{"formula": "ZrNb2C3", "sg": "P-3m1", "xc": "r²SCAN with the coupling to phonons", "Sommerfeld coefficient γ in r2SCAN [mJ/(mol K²)]": 6.64}
{"formula": "HfMoP", "sg": "P6̄2m, #189", "xc": "r²SCAN+rVV10, from the Fermi surface", "mean plasma frequency [eV]": 2.59}